CRuZr₂ (space group P6₃/mmc) | PET-MAD-S 1.6 (machine-learned potential) (remark: without LO-TO splitting) | highest optical phonon frequency at Γ: 539 cm^-1
Al₂CuRu (space group P4/mmm) | DFT (PBEsol) | bulk modulus: 172 GPa
cubic antiperovskite Ca₃NSb, ε_[001] = +2.4%, uniaxial | PBEsol on HSE06 bands + SOC | mean mobility of electrons over crystal directions at 300 K: 187.7 cm² V⁻¹ s⁻¹ | μe along the stress axis at 300 K: 319.8 cm² V⁻¹ s⁻¹ | average μe perpendicular to the stress direction at T = 300 K: 121.7 cm² V⁻¹ s⁻¹ | orientation-averaged mobility of holes at 300 K: 258.6 cm² V⁻¹ s⁻¹ | μp (∥ stress, 300 K): 181.8 cm² V⁻¹ s⁻¹ | mean transverse hole mobility μh (⊥ loading axis, T = 300 K): 297.0 cm² V⁻¹ s⁻¹
zinc blende BeSe | DFT (PBEsol) | largest normal-mode wavenumber at the simulation cell's Brillouin-zone center: 611.0 cm^-1